We ran r2SCAN+U on orthorhombic MnMg14SrO16 [Pmmm] and found that its average net Bader charge per Sr atom is 1.46 e, its average net Bader charge per Mg atom is 1.74 e, its average net Bader charge per Mn atom is 1.46 e and its average net Bader charge per O atom is -1.71 e.
When cubic Np3LaK4O12 [Im-3m] is calculated with r²SCAN, the electron effective mass is 2.70 mₑ.
We ran r2SCAN+rVV10 on monoclinic MgNaRbCl4 [P2_1/m] and found that its E(VB) − E(VB−1) is 0.00 eV.
We ran HSE06 on rhombohedral Pu2ThI6 [R3m] and found that its computed Eg is 0.17 eV.
When tetragonal Zn3Rh4Zr [P4/mmm] is calculated with r²SCAN (remark: metallic, and in good metals electrons carry most of the heat), the Pugh ratio (K/G) is 2.43, the vl is 5.41 km/s, the vt is 2.79 km/s, the average sound velocity is 3.13 km/s, the Debye characteristic temperature is 384 K and the minimum phonon thermal conductivity is 1.0 W/mK.
We ran r²SCAN on MgCu4Sn-type Ni4MgNd and found that its interband ε2 at 0.5 eV is 66, its interband ε2 at 0.75 eV is 67, its interband ε2 at 1 eV is 52, its interband ε2 at 1.25 eV is 33, its interband ε2 at 1.5 eV is 30 and its interband ε2 at 2 eV is 17.
When monoclinic PdHgRbF6 [C2] is calculated with r²SCAN, the electron effective mass is 37.00 mₑ.
We ran r2SCAN shifted to the HSE06 gap on monoclinic In2Na2TeS6 [C2/m] and found that its computed onset energy in excess of the band gap Eg is 0.48 eV, its photon energy hν at the 10 per micron onset of direct absorption is 2.71 eV, its coefficient of direct absorption for 589 nm light is 0.00 per μm and its ideal solar cell efficiency η (thickness L = 0.5 μm, direct absorption) is 7.7 %.
When HfZrRh2Bi2 [Pm] is calculated with r²SCAN, the average Bader volume of Hf is 15.6 Å3, the average Bader volume of Zr is 15.6 Å3, the average Bader volume of Rh is 22.5 Å3 and the average Bader volume of Bi is 27.2 Å3.
When monoclinic NiCoAs4 [P2/m] is calculated with r²SCAN, the average imaginary part of the interband relative permittivity (800–2500 nm) is 16.
We ran r²SCAN on triclinic WMn2Se4 [P1] and found that its per-atom electron population of the occupied W(5d) states is 5.0, its centre of gravity of the occupied W 5d states with respect to the Fermi energy is -3.26 eV, its per-atom electron population of the occupied Mn(3d) states is 5.5, its centre of gravity of the occupied Mn 3d states with respect to the Fermi energy is -3.27 eV, its per-atom electron population of the occupied Se(4p) states is 4.5 and its centre of gravity of the occupied Se 4p states with respect to the Fermi energy is -3.75 eV.
We ran r²SCAN on tetragonal SnRh4La2Sb3 [P-4m2] and found that its ΔHf is -0.93 eV atom⁻¹.